DFT results

1. monoclinic Mo2Ti2ZrHfN6 (Pm): DFT (PBE) heat of formation -1.21 eV per atom
2. tetragonal PbMg3O4 (I4mm): DFT-LDA heat of formation -2.23 eV per atom
3. rhombohedral NiS2O8 (R3): DFT (PBEsol) heat of formation -1.05 eV per atom
4. monoclinic Ga5InP3As3 (Pm): PBE+SOC (remark: doubtful: it includes the strain energy of another functional's geometry) heat of formation -0.33 eV per atom
5. ZrHf2SiO8 (Pmmm): SevenNet-0 (machine-learned potential) heat of formation -3.11 eV per atom
6. monoclinic GaInSSe (Cm): PBE+D3(BJ) heat of formation -0.58 eV per atom
7. cubic GaKCs2Cl6 (F-43m): DFT (PBEsol) heat of formation -1.66 eV per atom
8. monoclinic Zn4MgSe3Te2 (Cm): DFT (PBEsol) heat of formation -0.65 eV per atom
9. trigonal Lu2YBi3O9 (P31m): DFT (PBE) heat of formation -2.34 eV per atom
10. tetragonal Cs2FI (P4/mbm): vdW-DF-C09 heat of formation -2.44 eV per atom
11. monoclinic ordered Zr0.5Ti0.5Te2 (P2/m): PET-OMat-S (machine-learned potential) (remark: doubtful: it includes the strain energy of another functional's geometry) heat of formation -0.76 eV per atom
12. orthorhombic Al2In4B2Sb7As (Amm2): MACE-MPA-0 (machine-learned potential) heat of formation 0.08 eV per atom
13. monoclinic WTaS3Se (C2/m): PBE+D3(BJ) heat of formation -0.94 eV per atom
14. cubic NiVP (F-43m): DFT (PBE) (remark: doubtful: it includes the strain energy of another functional's geometry) heat of formation -0.30 eV per atom
15. tetragonal Ga3Zr (I4/mmm): vdW-DF-cx (remark: doubtful: it includes the strain energy of another functional's geometry) heat of formation -0.53 eV per atom
16. cubic ordered AuAl1.75Ga0.25 (P-43m): DFT (PBE) heat of formation -0.41 eV per atom
17. rhombohedral ScTlCaN2 (R3m): DFT (PBE) (remark: doubtful: it includes the strain energy of another functional's geometry) heat of formation -0.77 eV per atom
18. Mn2NiO3 (P-3m1): DFT (PBE) (remark: doubtful: it includes the strain energy of another functional's geometry) heat of formation -0.98 eV per atom
19. rhombohedral Ru3IrSe8 (R-3): DFT-LDA (remark: doubtful: it includes the strain energy of another functional's geometry) heat of formation -0.47 eV per atom
20. ordered Hf0.75Zr0.25Se2, 2D slab: DFT (PBE) heat of formation -1.35 eV per atom
21. SnNb3Se5S3, 2D slab: DFT (PBEsol) heat of formation -0.69 eV per atom
22. monoclinic ordered MoS1.5Se0.5 (P2_1/m): r²SCAN+D3(BJ) heat of formation -0.98 eV per atom
23. hexagonal AlB2 (P6/mmm): WC (remark: doubtful: it includes the strain energy of another functional's geometry) heat of formation -0.07 eV per atom; vs measured: formation enthalpy = -16 kcal/mol (298 K)
24. orthorhombic Ti3CN2 (Cmmm): PET-MAD-S 1.6 (machine-learned potential) heat of formation -1.71 eV per atom